{"compound": "gas-phase reaction Pt(acac)2 + SiH2Cl2 → Pt(SiHCl2)(acac) + Hacac", "system": "Hacac: acetylacetone (enol), acac: acetylacetonate", "method": "ωB97X-D3(BJ)", "transition-state entropy at 298 K and 1 bar (relative to the separated reactants, singlet path, step 2 of 2) [J/(mol K)]": -155.7, "zero-point contribution to the transition-state enthalpy (relative to the separated reactants, singlet path, step 2 of 2) [kJ/mol]": -1.8}
{"compound": "gas-phase silylation Ir(Me-amd)(CO)2 + Si2H6 → Ir(SiH3)(CO)2 + SiH3N(C(CH3)(NCH3))(CH3)", "system": "Me-amd: N,N'-dimethylacetamidinate", "method": "ωB97X-D3(BJ)", "transition-state entropy at 298 K and 1 bar (relative to the separated reactants, singlet path, step 1 of 2) [J/(mol K)]": -181.6, "zero-point contribution to the transition-state enthalpy (relative to the separated reactants, singlet path, step 1 of 2) [kJ/mol]": 6.5}
{"compound": "the gas-phase ligand exchange HfCl4 + In(CH3)3 → Hf(CH3)Cl3 + In(CH3)2Cl", "method": "ωB97X-D3(BJ)", "transition-state entropy at 298 K and 1 bar (relative to the separated reactants, singlet path, step 2 of 2) [J/(mol K)]": -188.6, "zero-point contribution to the transition-state enthalpy (relative to the separated reactants, singlet path, step 2 of 2) [kJ/mol]": 5.7}
{"compound": "gas-phase silylation reaction Pt(CH3)2(cod) + SiH2Cl2 ⟶ Pt(SiHCl2)(CH3)(cod) + CH4", "system": "cod: 1,5-cyclooctadiene", "method": "ωB97X-D3(BJ)", "transition-state entropy at 298 K and 1 bar (relative to the separated reactants, singlet path, step 1 of 2) [J/(mol K)]": -190.5, "zero-point contribution to the transition-state enthalpy (relative to the separated reactants, singlet path, step 1 of 2) [kJ/mol]": 6.1}
{"compound": "the gas-phase ligand exchange HfCl4 + BBr3 → HfBrCl3 + BBr2Cl", "method": "ωB97X-D3(BJ)", "transition-state entropy at 298 K and 1 bar (relative to the separated reactants, singlet path, step 2 of 2) [J/(mol K)]": -175.1, "zero-point contribution to the transition-state enthalpy (relative to the separated reactants, singlet path, step 2 of 2) [kJ/mol]": 2.1}